DFT results

TiCoNiGa (F-43m), Mo substituting for Ti, 1 in 8; r²SCAN; unit cell dimension a 5.852 angstrom; average distance from the dopant site to its 8 nearest neighbors 2.536 angstrom; relative change in volume per atom 0.350 %
3R-AgInO2, Nb dopant on an Ag site, on 1 of 7 sublattice sites; r²SCAN; unit cell dimension a 3.298 angstrom; c-axis length 19.11 angstrom; average distance from the dopant site to its 2 nearest neighbors 1.951 angstrom; relative change in volume per atom 1.641 %
indium gallium phosphide (InGa2P3) (Pmn21, No. 31), C dopant on a P site (next to 1 Ga and 3 In), on 1 of 12 sublattice sites; r²SCAN; unit cell dimension a 3.908 angstrom; cell length b 11.78 angstrom; c-axis length 5.517 angstrom; average distance from the dopant site to its 4 nearest neighbors 2.145 angstrom; relative change in volume per atom -3.662 %
intermetallic YScIr (P31m, No. 157); r²SCAN; unit cell dimension a 7.131 angstrom; c-axis length 4.446 angstrom
lanthanum nickel copper germanide (La2NiCuGe4) (C2, No. 5), Si dopant on a Ge site (site 2 of 4), on 1 of 16 sublattice sites; r²SCAN; unit cell dimension a 4.348 angstrom; cell length b 17.00 angstrom; c-axis length 4.245 angstrom; average distance from the dopant site to its 3 nearest neighbors 2.426 angstrom; relative change in volume per atom -0.417 %
barium silver gold sulfide (BaAgAuS2) (C2/m, No. 12), Cd dopant on an Au site, on 1 of 6 sublattice sites; r²SCAN; unit cell dimension a 5.934 angstrom; cell length b 14.15 angstrom; c-axis length 5.576 angstrom; average distance from the dopant site to its 2 nearest neighbors 2.500 angstrom; relative change in volume per atom 0.126 %
trirutile MgTa2O6, Sb dopant on a Ta site, on 1 of 8 sublattice sites; r²SCAN; unit cell dimension a 4.720 angstrom; c-axis length 9.200 angstrom; average distance from the dopant site to its 6 nearest neighbors 1.987 angstrom; relative change in volume per atom -0.067 %
cesium niobium chloride (CsNbCl6) (R-3m, No. 166), Ta dopant on a Nb site, on 1 of 4 sublattice sites; r²SCAN; unit cell dimension a 6.924 angstrom; c-axis length 18.88 angstrom; average distance from the dopant site to its 6 nearest neighbors 2.359 angstrom; relative change in volume per atom 0.096 %
hafnium zirconium nitride (HfZrN2) (Pmmn, No. 59); r²SCAN; unit cell dimension a 3.210 angstrom; cell length b 4.549 angstrom; c-axis length 6.457 angstrom; mass density 10.49 g/cm³; average distance from each atom to its closest neighbor 2.241 angstrom; minimum atomic pair distance r_min 2.220 angstrom
Sb4Te3 (R-3m); r²SCAN; unit cell dimension a 4.315 angstrom; c-axis length 43.42 angstrom [measured: a = 4.26, c = 41.55 Å (laitakarite type)]
tetragonal BaFe2As2 (I4/mmm), Ca substituting for Ba, 1 in 5; r²SCAN; unit cell dimension a 3.921 angstrom; c-axis length 12.39 angstrom; average distance from the dopant site to its 22 nearest neighbors 3.651 angstrom; relative change in volume per atom -2.233 %
yttrium iridium silicide (Y2IrSi2) (C2/m, No. 12), Ge dopant on a Si site (next to 1 Ir, 1 Si and 7 Y), on 1 of 12 sublattice sites; r²SCAN; unit cell dimension a 10.62 angstrom; cell length b 4.208 angstrom; c-axis length 10.07 angstrom; average distance from the dopant site to its 9 nearest neighbors 2.926 angstrom; relative change in volume per atom 0.316 %
vanadium molybdenum niobium sulfide (VMoNbS6) (Cm, No. 8); r2SCAN+D3(BJ); unit cell dimension a 16.72 angstrom; cell length b 3.224 angstrom; c-axis length 6.283 angstrom; mass density 4.441 g/cm³; average distance from each atom to its closest neighbor 2.372 angstrom; ∠(a, c) of the conventional cell 107.4 deg
Sn4GeSe10 (C2/m, No. 12); HSE06+D3; unit cell dimension a 14.29 angstrom; cell length b 3.769 angstrom; c-axis length 14.47 angstrom; mass density 5.700 g/cm³; average distance from each atom to its closest neighbor 2.645 angstrom; ∠(a, c) of the conventional cell 91.58 deg
clausthalite (PbSe), Mo dopant on a Pb site, on 1 of 16 sublattice sites; r²SCAN; unit cell dimension a 6.149 angstrom; average distance from the dopant site to its 6 nearest neighbors 2.730 angstrom; relative change in volume per atom -1.593 %
yttrium platinum boride (YPt2B) (P3212, No. 153), Co dopant on a Pt site, on 1 of 18 sublattice sites; r²SCAN; unit cell dimension a 5.313 angstrom; c-axis length 7.882 angstrom; average distance from the dopant site to its 2 nearest neighbors 1.929 angstrom; relative change in volume per atom -1.107 %
nickel zinc carbide (Ni6Zn2C) (P4/mmm, No. 123), P dopant on a C site, on 1 of 4 sublattice sites; PBEsol; unit cell dimension a 3.793 angstrom; c-axis length 6.803 angstrom; average distance from the dopant site to its 6 nearest neighbors 2.087 angstrom; relative change in volume per atom 3.251 %
intermetallic FeCoAl2 (P4/mmm, No. 123), Ge dopant on an Al site, on 1 of 16 sublattice sites; PBEsol; unit cell dimension a 2.830 angstrom; c-axis length 5.667 angstrom; average distance from the dopant site to its 8 nearest neighbors 2.422 angstrom; relative change in volume per atom -0.130 %
BaInP, (100) film, about 8 Å thick (on the ordered crystal's own axes); PBEsol; unit cell dimension a 4.953 angstrom; cell length b 9.322 angstrom; average distance from each atom to its closest neighbor 2.666 angstrom; thickness t measured between outermost atomic centres 5.795 angstrom
Sr3AlO4F (I4/mcm, No. 140), La dopant on a Sr site (10-fold site), on 1 of 12 sublattice sites; r²SCAN; unit cell dimension a 6.782 angstrom; c-axis length 11.19 angstrom; average distance from the dopant site to its 10 nearest neighbors 2.815 angstrom; relative change in volume per atom 0.651 %
intermetallic Lu3Ru2Al (P4/mmm, No. 123); r²SCAN; unit cell dimension a 3.385 angstrom; c-axis length 10.20 angstrom; mass density 10.71 g/cm³; average distance from each atom to its closest neighbor 2.887 angstrom; avg. distance from Lu to its 13 NNs 3.093 angstrom
gallium manganese tungsten oxide (Ga2MnWO8) (Cmmm, No. 65), Sn dopant on a Ga site, on 1 of 8 sublattice sites; r²SCAN; unit cell dimension a 6.362 angstrom; cell length b 6.634 angstrom; c-axis length 5.884 angstrom; average distance from the dopant site to its 6 nearest neighbors 2.038 angstrom; relative change in volume per atom 1.644 %
NiTa2O6 (P42/mnm), C substituting for Ni, 1 in 4; r²SCAN; unit cell dimension a 4.752 angstrom; c-axis length 9.245 angstrom; average distance from the dopant site to its 6 nearest neighbors 2.293 angstrom; relative change in volume per atom 2.820 %
intermetallic MgPd2Au5 (Pbam, No. 55), Cd dopant on an Au site (site 3 of 3), on 1 of 20 sublattice sites; r²SCAN; unit cell dimension a 5.731 angstrom; cell length b 11.46 angstrom; c-axis length 4.079 angstrom; average distance from the dopant site to its 12 nearest neighbors 2.882 angstrom; relative change in volume per atom 0.419 %
Cd3Zn3S2Se4 (Pm, No. 6), As dopant on a S site (next to 2 Cd and 2 Zn), on 1 of 4 sublattice sites; r²SCAN; unit cell dimension a 7.063 angstrom; cell length b 4.108 angstrom; c-axis length 10.24 angstrom; average distance from the dopant site to its 4 nearest neighbors 2.485 angstrom; relative change in volume per atom 0.977 %
chalcopyrite AgAlS2 (I-42d, No. 122), Sc dopant on an Al site, 10% Sc substitution; HSE06; unit cell dimension a 5.745 angstrom; c-axis length 10.52 angstrom; average distance from the dopant site to its 4 nearest neighbors 2.434 angstrom; relative change in volume per atom 1.392 %
intermetallic La5Au (P4/mmm, No. 123), Zr dopant on a La site (next to 12 La), on 1 of 20 sublattice sites; r²SCAN; unit cell dimension a 3.818 angstrom; c-axis length 13.46 angstrom; average distance from the dopant site to its 12 nearest neighbors 3.570 angstrom; relative change in volume per atom -1.881 %
LiPVO4F (P-1, No. 2), Mo dopant on a vanadium site (site 1 of 2), 16.7% Mo substitution; HSE06; unit cell dimension a 5.201 angstrom; cell length b 5.317 angstrom; c-axis length 7.335 angstrom; average distance from the dopant site to its 6 nearest neighbors 2.070 angstrom; relative change in volume per atom 1.364 %
Hf2Ti2BiSb (I4mm); r²SCAN; unit cell dimension a 3.992 angstrom; c-axis length 15.61 angstrom
intermetallic La2Ir4InGa3 (P-4m2, No. 115), Pb dopant on an In site, on 1 of 4 sublattice sites; r²SCAN; unit cell dimension a 4.340 angstrom; c-axis length 10.48 angstrom; average distance from the dopant site to its 4 nearest neighbors 2.666 angstrom; relative change in volume per atom 0.445 %
K2NaGaI4 (P2/m); r²SCAN; unit cell dimension a 8.356 angstrom; cell length b 4.809 angstrom; c-axis length 8.382 angstrom; ∠(a, c) of the conventional cell 109.3 deg
Al4CN2S (I-42m, No. 121); r²SCAN; unit cell dimension a 4.683 angstrom; c-axis length 9.178 angstrom; mass density 2.970 g/cm³; average distance from each atom to its closest neighbor 1.973 angstrom; avg. distance from C to its 4 NNs 1.922 angstrom